| formula | space group | theory | remark | result |
|---|---|---|---|---|
| Mn2Mo2Cr3Ru | Pmmm | GGA-PBEsol | doubtful | longest Mn–X distance (X = first-shell neighbor) 2.979 Å |
| hexagonal GaU | P-6m2 | r²SCAN | doubtful | highest spin magnetic moment among all atomic sites 1.746 Bohr magnetons; relative energy vs. the Cmmm polymorph -148.8 meV/atom |
| Ti2AuAg | I4/mmm | MACE-MPA-0 (machine-learned potential) | without LO-TO splitting | highest phonon wavenumber at q = 0 (without LO–TO splitting) 220 cm-1 |
| MnPSiO | Pmc21 | r²SCAN | - | net spin moment 1.03 μB/atom |